Simulation summary

At the PET-OMAD-S (machine-learned potential) level, a neutral vanadium-on-copper antisite in tetragonal V₂Ir₉Cu [#123] (48-atom cell, chemical potentials of the pure elements) shows a formation energy of -2.34 eV.
At the PBEsol level, a neutral antimony vacancy in rock-salt LaSb (32-atom cell, Sb-rich growth conditions) shows a formation energy of 3.08 eV.
According to PBEsol, a neutral phosphorus-on-nitrogen antisite in tetragonal Al₈NP₇ [#115] (64-atom cell, chemical potentials of the pure elements) has a formation energy of 0.75 eV.
According to HSE06, a neutral Si vacancy in BaNi2Si [P63/mmc] (32-atom cell, from the pure elements) (remark: doubtful: it includes the strain energy of another functional's geometry) has a formation energy of 3.47 eV.
According to PBEsol+D3(BJ), a neutral phosphorus vacancy (site 3 of 3) in orthorhombic In₇NP₆ [#44] (28-atom cell, chemical potentials of the pure elements) (remark: doubtful: it includes the strain energy of another functional's geometry) has a formation energy of 2.19 eV.
At the MACE-MPA-0 (machine-learned potential) level, neutral oxygen at an interstitial site in trigonal Cd₂HgZn₃Se₆ [#156] (36-atom cell, chemical potentials of the pure elements) shows a formation energy of -0.38 eV.
According to r2SCAN+SOC, a neutral platinum-on-molybdenum antisite in tetragonal MoPt₃ [#123] (36-atom cell, Mo-rich growth conditions) (remark: doubtful: it includes the strain energy of another functional's geometry) has a formation energy of 0.98 eV.
According to SevenNet-l3i5 (machine-learned potential), a neutral scandium-on-aluminum antisite (site 1 of 2) in orthorhombic Sc₄AgAl₃ [#47] (32-atom cell, chemical potentials of the pure elements) has a formation energy of 0.88 eV.
At the PBEsol level, a neutral Ni-on-Fe antisite in Fe3PtNi4 [R-3m] (32-atom cell, from the pure elements) shows a formation energy of -0.15 eV.
At the LDA level, a neutral tellurium vacancy (site 5 of 5) in monoclinic Sb₆STe₈ [#8] (30-atom cell, chemical potentials of the pure elements) (remark: doubtful: it includes the strain energy of another functional's geometry) shows a formation energy of 1.86 eV.
According to r2SCAN, a neutral mercury-on-arsenic antisite in tetragonal HgSnAs₂ [#122] (32-atom cell, chemical potentials of the pure elements) has a formation energy of 1.01 eV.
At the PET-OMAD-S (machine-learned potential) level, a neutral aluminum-on-indium antisite in tetragonal Hf₉In₂Al [#123] (24-atom cell, chemical potentials of the pure elements) shows a formation energy of -0.23 eV.
According to r2SCAN, a neutral germanium vacancy in orthorhombic Hf₂SnGeO₈ [#47] (48-atom cell, chemical potentials of the pure elements) has a formation energy of 10.25 eV.
At the r2SCAN level, a neutral O vacancy (site 1 of 2) in CsRbLa2O4 [P-6m2] (32-atom cell, from the pure elements) shows a formation energy of 6.74 eV.
At the r2SCAN+SOC level, a neutral sulfur vacancy (site 1 of 7) in rhombohedral Nb₃MoS₇Se [#160] (36-atom cell, chemical potentials of the pure elements) (remark: doubtful: it includes the strain energy of another functional's geometry) shows a formation energy of 3.30 eV.
At the PET-OMAD-S (machine-learned potential) level, a neutral platinum vacancy in tetragonal Ta₄Pt [#87] (25-atom cell, Ta-rich growth conditions) shows a formation energy of 2.64 eV.
According to mBEEF, a neutral Sc-on-Y antisite (site 2 of 3) in Y3Sc2GaN6 [Cm] (36-atom cell, from the pure elements) (remark: doubtful: it includes the strain energy of another functional's geometry) has a formation energy of -0.12 eV.
At the PBEsol level, neutral lithium at an interstitial site in trigonal Cs₂SrMnBr₆ [#164] (30-atom cell, chemical potentials of the pure elements) shows a formation energy of 0.14 eV.
At the r2SCAN+D3(BJ)-ATM+SOC level, a neutral Ga vacancy (site 2 of 5) in Ga7AlSb8 [Pmm2] (32-atom cell, from the pure elements) (remark: doubtful: it includes the strain energy of another functional's geometry) shows a formation energy of 2.45 eV.
According to r2SCAN+rVV10, a neutral sulfur-on-lead antisite (site 4 of 4) in tetragonal Pb₇SnS₈ [#123] (32-atom cell, chemical potentials of the pure elements) (remark: doubtful: the cell's symmetry or starting geometry may have kept it from a lower structure) has a formation energy of 4.00 eV.
At the SevenNet-l3i5 (machine-learned potential) level, a neutral O vacancy in Mg2BiO4 [I41/amd] (28-atom cell, from the pure elements) shows a formation energy of 0.71 eV.
According to PBEsol, a neutral N-on-Ge antisite in Zr3GeN2 [P63/mmc] (36-atom cell, from the pure elements) has a formation energy of 1.53 eV.
At the r2SCAN level, a neutral oxygen vacancy in tetragonal Rb₅AuO₂Po [#123] (36-atom cell, chemical potentials of the pure elements) shows a formation energy of 3.53 eV.
At the PET-MAD-S 1.6 (machine-learned potential) level, a neutral zirconium-on-platinum antisite (next to 4 Al and 8 Pt) in tetragonal ZrPt₆Al [#123] (32-atom cell, chemical potentials of the pure elements) shows a formation energy of -1.35 eV.